PBEsol gives the WZn₂MgN₄ (100) surface (I-42m) (thickness t = 4.7 Å) an ionization potential of 5.4 eV.
rVV10 gives a sheet of BSe (Fmm2) (2-layer) an ionization potential of 5.6 eV.
LDA gives a sheet of Sb6S4Te5 (remark: doubtful) an ionization potential of 5.3 eV.
HISS predicts that the GdKS₂ (11-20) surface (R-3m) (thickness t = 6.1 Å) has an ionization potential of 5.0 eV.